{"compound": "(CH3)3CNH2 adsorbed on Rh(111) precovered with 2.5 Me-amd per nm²", "system": "1.57 nm² cell, Me-amd: N,N'-dimethylacetamidinate", "method": "rev-vdW-DF2", "d(N_ads–Rh_surf), shortest [angstrom]": 2.16, "maximum C-C bond length within the adsorbate [angstrom]": 1.54, "C–N bond length in the adsorbate [angstrom]": 1.49}